DFT results

Si(100)-2×1 saturated with coadsorbed OH and H (one pair per dimer, all OH on one side of the row), reaction O-H* + ZrCp(NMe2)3 → O-Zr(C5H5)(NMe2)2* + HNMe2 (first ligand exchange), computational cell spanning 1.18 nm^2 | r2SCAN+rVV10 (remark: its k-points omit Γ, so the gap may be too wide) | calculated E_gap (thin slab, incl. surface states, before reaction) 1.55 eV | calculated thin-slab band gap including surface states after the reaction and removal of any gaseous product 1.54 eV
CoSi2 (cobalt disilicide) (Fm-3m), cleavage fracture on a (111) plane decorated with Al_Si substitutional defects, fluorite-type structure, 2.05 Al per nm² (1 per 4 primitive surface cells), charge-neutral cell, cleaved between atomic planes 1.53 Å apart, Si-terminated on both sides | r2SCAN+rVV10 on r2SCAN geometries (remark: not checked against measurements) | relaxed ΔW_sep per Al atom (bulk-to-surface E_seg, negative if embrittling) 0.11 eV | relative change in relaxed work of separation with respect to the pure crystal 0.9 % | ideal work of separation to form two relaxed surfaces 3.88 J/m²
regular Si-N bond near the interface of nitrided SiO2 on the polar faces of 4H-SiC, 1.6 Å into the amorphous SiO2 from interface 1, the Si face, (0001), of 4H-SiC against nitrided SiO2, total charge 0, reaction: Si-N + HF → Si-F + H-N | r2SCAN meta-GGA (remark: one path at one site in one model; may include a change elsewhere in the stack; not checked against measurements) | energy of the reaction-path starting point relative to the neutral site and HF at infinite separation -0.38 eV | apparent activation energy relative to the separated neutral site and gas-phase HF 0.83 eV | energy of the final state with respect to the neutral site plus free HF -0.48 eV
polar orthorhombic hafnium oxide (Pca21), hafnium-site yttrium (Y_Hf), charge +1, spin 1, about C1 symmetry, nucleus: O with 3 Hf at 2.07 to 2.18 Å, 6.69 Å from the atom with the most spin | PBEsol on HSE06 geometries (remark: a lower, rearranged state exists; the defect's images may have set the spin's place; the electron may be partly the host's own) | ¹⁷O hyperfine coupling (A_xx + A_yy + A_zz)/3 -2.46 MHz | A_dip(¹⁷O) (A∥ = A_iso + 2A_dip) -5.32 MHz | electric quadrupole interaction constant eQV_zz/h of O-17 0.77 MHz | spin-up minus spin-down electron count in the atom's Voronoi cell 0.068 electrons
a-In-Zn-O (cation ratio In:Zn = 2:1), O atom (bonded to 2 In and 2 Zn; 3.37 Å from the defect) at an O vacancy holding two H (charge +2; as one H on metal and a hydroxyl; the missing O was bonded to 1 In and 2 Zn; nearest metals Zn at 1.7 Å, In at 2.1 Å, Zn at 2.5 Å, In at 3.4 Å and In at 3.5 Å) | LAK on r2SCAN geometries (remark: such values missed their lab check; a learned potential made the glass) | ¹⁷O NMR quadrupolar coupling parameter C_Q 1.79 MHz
TiN(001)/P4mm-PbZr0.5Ti0.5O3(001)/TiN(001) capacitor under short-circuit boundary conditions, 17 cation planes thick, ending in (Zr,Ti)O2, ordered alloy, rock-salt TiN strained to fit the film, abrupt single-domain model, at the interface that the polarization points toward | r2SCAN+rVV10 (remark: not checked against measurements; the electrode is strained by up to 5.5%) | areal number density of film Ti to electrode N contacts 3.1 per nm² | min. contact length (film Ti to electrode N) 2.04 Å | mean contact distance d(Ti_film–N_electrode) 2.04 Å | areal number density of film Zr to electrode N contacts 3.1 per nm² | min. contact length (film Zr to electrode N) 2.17 Å | mean contact distance d(Zr_film–N_electrode) 2.17 Å
carbon diffusion along the (10-13)[1-210] symmetric tilt grain boundary in hexagonal close-packed ruthenium | RPBE (remark: the same calculation in r2SCAN missed its lab check) | diffusion activation energy along [1-210], including any defect formation 1.51 eV | diffusion activation energy along [30-3-2], including any defect formation 2.37 eV | minimum activation energy over directions, referenced to bulk diffusion 0.12 eV | Q_gb − Q_v + E_seg (minimum over directions, E_seg < 0 for segregation) -1.08 eV
the reaction Ir(acac)(CO)2* → Ir(CO)2* + acac* on Ir(211) precovered with 5.5 H per nm², 1.82 nm² cell, acac: acetylacetonate | RPBE//rev-vdW-DF2 (remark: an adsorbed state may be short-lived) | activation energy from the adsorbed reactant 0.12 eV
a-Ga-Zn-O (cation ratio Ga:Zn = 2:1), O atom (bonded to 2 Ga and 2 Zn; 2.77 Å from the defect) at interstitial H (charge +1; as a hydroxyl; nearest metals Zn at 2.3 Å, Ga at 2.4 Å, Ga at 2.9 Å, Zn at 3.0 Å and Ga at 3.1 Å) | HSE06 on r2SCAN geometries (remark: such values missed their lab check; a learned potential made the glass; includes a lasting rearrangement of the glass) | ¹⁷O NMR quadrupolar coupling parameter C_Q 2.45 MHz
reaction Si2H6* + Cl* → SiH3SiH2* + HCl* on Ru/Si-terminated CsCl-type RuSi(110) precovered with 7.2 Cl per nm², periodic surface cell of 0.97 square nanometres | r2SCAN+rVV10//rev-vdW-DF2 (remark: the same calculation in rev-vdW-DF2 missed its lab check on clean surfaces' barriers; an adsorbed state may be short-lived; the surface itself rearranges; an adsorbate has partly split; the barrier may be far too high, as the path may not begin at the reactant's lowest pose; the layer rearranges into a higher form than its reference, and a lower one may exist) | reverse barrier referenced to the products adsorbed separately 1.09 eV
α-cristobalite SiO2(101) slab bearing 4.9 single silanols (≡Si-OH) per square nanometer of surface, band of the antisymmetric deformation of CH3 bonded to Si (6 modes per cell) at the reacting site before the step O-SiMe3* + ZnEt2 → O-ZnEt* + SiMe3Et (earlier: SiMe3(NMe2) binds at O-H and loses NMe2 as HNMe2), slab model with a cell area of 1.6 nm² | rev-vdW-DF2 (remark: such values missed their lab check in r2SCAN+rVV10) | intensity-weighted average harmonic wavenumber 1414 1/cm
4H-silicon carbide, complex of silicon-site vanadium and silicon-site arsenic, 4H polytype, charge 0, spin 1, on the hexagonal site of Si and the quasi-cubic site of Si, about Cs symmetry, nucleus: Si with 4 C at 1.85 to 1.90 Å, 3.02 Å from the atom with the most spin, mean of 2 alike | PBEsol on HSE06 geometries | spin-up minus spin-down electron count in the atom's Voronoi cell 0.013 electrons